Computed values

HSE06 gives a (10-11)-oriented trigonal PtAg2 surface in P-3m1, No. 164 (9.2 Å film) a vacuum work function of 4.55 eV. r2SCAN predicts that a (110)-oriented tetragonal Ti4CrPd3 surface in P4/mmm, No. 123 (8.3 Å film) has a magnetic moment per atom of 0.48 μB per atom. WC gives cubic Mn2FeAs in F-43m, No. 216 a calculated energy band gap of 0.00 eV. PBEsol+DMFT gives a neutral Zr-on-V antisite in Zr2VAl3 in R-3m (24-atom cell) a largest persistent d-electron local moment in the paramagnet of 0.723 μ_B and a largest instantaneous d-electron local moment of 2.061 μ_B. GW (G0W0@HSE06) gives Cd substituting for Zn in BeZn3S4 in P-43m (1 in 12) a calculated width of the largest electronic gap close to EF of 4.273 eV and a calculated E_LUMO − E_HOMO of 4.273 eV. PBEsol gives Li substituting for Ni (next to 12 Ni) in Ni3Fe in P4/mmm (1 in 24) a substitutional energy of 0.05 eV. PBEsol+D3(BJ) predicts that a (010)-oriented monoclinic ordered Mg0.25Cd0.75S0.25Se0.75 surface in Cm, No. 8 (8.5 Å film) has a VBM depth below vacuum of 6.04 eV. PET-OMat-S (machine-learned potential) predicts that the point defect Gd_Y (site 1 of 2) in tetragonal YSi3 in I4/mmm, No. 139 (1 in 8) has a substitutional energy of -0.11 eV. PET-OMAD-S (machine-learned potential) predicts that a (010)-oriented orthorhombic Cu5Zn6 surface in Immm, No. 71 (9.4 Å film) has a surface energy σ of 1.51 J m⁻². As measured, V2O5 (phase not stated) has an optical gap of 2.2 eV (undoped). DD-RSH-CAM predicts that monoclinic V2O5 in Cc, No. 9 has a calculated width of the largest electronic gap close to EF of 4.562 eV and a calculated E_LUMO − E_HOMO of 4.562 eV. r²SCAN+rVV10 gives Mn substituting for Cu in Mg4AuCu in I422 (1 in 4) a substitutional energy of 0.62 eV. HSE06 predicts that Ag substituting for Al (site 1 of 2) in D022 VAl3 in I4/mmm (1 in 27) has a substitutional energy of 1.78 eV. HISS+SOC predicts that the (10-10) surface of Mg3Y3Pt2Al in P-62m (19.3 Å film) (remark: doubtful) has an electronic density of states near the Fermi level (within about 0.2 eV) of 0.555 states/eV per atom. vdW-DF-cx predicts that tetragonal HfFeGe in P4/nmm, No. 129 has an electronic density of states near the Fermi level (within about 0.2 eV) of 0.611 states/eV per atom. r²SCAN+SOC gives a (11-20)-oriented hexagonal TaSnSe2 surface in P-6m2, No. 187 (5.1 Å film) (remark: doubtful) an electronic density of states near the Fermi level (within about 0.2 eV) of 0.544 states/eV per atom. BEEF-vdW predicts that a (001)-oriented orthorhombic Ti3MoC3 surface in Cmcm, No. 63 (4.3 Å film) has a vacuum work function of 4.09 eV.